DFT results

O7 Tl4 V2 [P-3m1] by DFT-r2SCAN => electron effective mass in the ab plane 1.3 mₑ, electron effective mass along the c axis 8.9 mₑ
Mg1 O8 Ti3 Zn2 [C2/m] by r2SCAN+U => electron effective mass along [010] 0.96 mₑ, me* (4° from [001]) 1.7 mₑ, effective electron mass at 4° to the a* axis 5.5 mₑ
Cl9 K1 Tl3 V2 [C2/m] by r2SCAN+U+rVV10 => electron effective mass at 10° from [101] 12 mₑ, electron effective mass along [010] 25 mₑ
Ba1 Pd1 Se3 Th1 [Cmcm] by r2SCAN+rVV10 => electron effective mass along a 0.86 mₑ, electron effective mass along the c axis 1.6 mₑ, electron effective mass along [010] 4.5 mₑ
CoTiO3 [R-3] by r2SCAN+U => electron effective mass in the ab plane 5.3 mₑ, electron effective mass along the c axis 9.3 mₑ
RbAcPtO3 [C2/m] by DFT-r2SCAN => electron effective mass along [010] 0.14 mₑ, electron effective mass along a 2.6 mₑ
Cl8 Cr1 Rb3 Tl3 [C2/m] by r2SCAN+U+rVV10 => electron effective mass along [010] 1.7 mₑ, electron effective mass along the c axis 5.8 mₑ
Cl1 Lu1 O3 Se1 [Pnma] by DFT-r2SCAN => electron effective mass along [010] 1.8 mₑ, electron effective mass along a 8.3 mₑ, electron effective mass along the c axis 10 mₑ
Cl6 H1 K2 Sc1 [C2/m] by r2SCAN+rVV10 => me* (4° from [001]) 3.8 mₑ, electron effective mass along [010] 20 mₑ, effective electron mass at 4° to the a* axis 36 mₑ
CaY2Se4 [Imma] by r2SCAN+rVV10 => electron effective mass along [010] 0.30 mₑ, electron effective mass along a 0.32 mₑ, electron effective mass along the c axis 1.9 mₑ
Be1 F4 Sr1 [P2_1/c] by DFT-r2SCAN => effective electron mass at 15° to the a direction 0.52 mₑ, electron effective mass along [010] 0.56 mₑ, electron effective mass at 15° from the normal to the ab plane 0.59 mₑ
Rb2(SH)Br [P21/m] by r2SCAN+rVV10 => effective electron mass at 17° to the a direction 0.39 mₑ, electron effective mass along [010] 0.40 mₑ, electron effective mass at 17° from the normal to the ab plane 0.41 mₑ
Cu1 Ir1 O6 Sr3 [C2/c] by DFT-r2SCAN => electron effective mass at 43° from the normal to the ab plane 12 mₑ, electron effective mass along [010] 15 mₑ, effective electron mass at 43° to the a direction 20 mₑ
Al2 Eu1 O8 Si2 [P-3c1] by DFT-r2SCAN => electron effective mass in the ab plane 0.46 mₑ, electron effective mass along the c axis 0.50 mₑ
Ba2SiSe4 [Ama2] by r2SCAN+rVV10 => electron effective mass along the c axis 0.43 mₑ, electron effective mass along a 0.68 mₑ, electron effective mass along [010] 0.94 mₑ
Ba1 Se3 [P2_12_12] by r2SCAN+rVV10 => electron effective mass along [010] 0.15 mₑ, electron effective mass along the c axis 0.47 mₑ, electron effective mass along a 1.3 mₑ
Sr3As2F [C2/c] by r2SCAN+rVV10 => electron effective mass at 9° from [101] 0.63 mₑ, effective electron mass at 24° to the a direction 2.6 mₑ, electron effective mass along [010] 15 mₑ
Na2Li2ZnTeO6 [C2] by DFT-r2SCAN => electron effective mass along [010] 0.45 mₑ, electron effective mass m* parallel to the reciprocal axis a* 0.47 mₑ, electron effective mass along the c axis 0.49 mₑ
Cl8 Fr1 Rb1 Tl2 [I-4] by r2SCAN+rVV10 => electron effective mass in the ab plane 0.82 mₑ, electron effective mass along the c axis 0.93 mₑ
C5H3AgN6 [P2_1/c] by r2SCAN+rVV10 => electron effective mass along a 2.2 mₑ, conduction-band effective mass normal to the (001) plane 3.9 mₑ
RbAu2PS4 [I222] by r2SCAN+rVV10 => electron effective mass along [010] 0.60 mₑ, electron effective mass along a 0.61 mₑ, electron effective mass along the c axis 0.63 mₑ
Br4 K2 Sn1 [P2_12_12] by r2SCAN+rVV10 => electron effective mass along the c axis 0.31 mₑ, electron effective mass along a 1.6 mₑ, electron effective mass along [010] 3.3 mₑ
Cr1 F6 Ge2 [C2/c] by r2SCAN+U+rVV10 => electron effective mass at 27° from the normal to the ab plane 1.6 mₑ, electron effective mass along [010] 5.0 mₑ, electron effective mass at 2° from [10−1] 6.2 mₑ
Ca1 Sn2 Te3 [P-3m1] by r2SCAN+rVV10 => electron effective mass in the ab plane 0.21 mₑ, electron effective mass along the c axis 0.85 mₑ
Ba3 H4 S5 [P-3m1] by r2SCAN+rVV10 => electron effective mass in the ab plane 0.70 mₑ, electron effective mass along the c axis 2.9 mₑ
Cd2 Cs3 F9 Mn1 [P-3m1] by r2SCAN+U => electron effective mass in the ab plane 0.47 mₑ, electron effective mass along the c axis 0.50 mₑ
Ce1 Cs1 F1 S2 [P2_1/m] by r2SCAN+rVV10 => electron effective mass along [010] 43 mₑ
ordered K1.5Na0.5WO4 [C2/c] by DFT-r2SCAN => effective electron mass at 11° to the a direction 2.2 mₑ, electron effective mass along [010] 2.6 mₑ, electron effective mass at 11° from the normal to the ab plane 4.7 mₑ
Li1 Nb3 O10 Sr2 [C2] by DFT-r2SCAN => electron effective mass along [010] 0.32 mₑ, electron effective mass along a 0.33 mₑ
C8H12Cu2O8P2 [P21/c] by r2SCAN+rVV10 => electron effective mass along [010] 14 mₑ
Ag1 Cs1 Cu2 Se2 [C2/m] by r2SCAN+rVV10 => electron effective mass along [010] 0.37 mₑ, effective electron mass at 4° to the a direction 0.50 mₑ, electron effective mass at 4° from the normal to the ab plane 3.3 mₑ
Cl5 Li1 Tl2 V1 [Cmc2_1] by r2SCAN+U+rVV10 => electron effective mass along a 0.30 mₑ, electron effective mass along the c axis 0.95 mₑ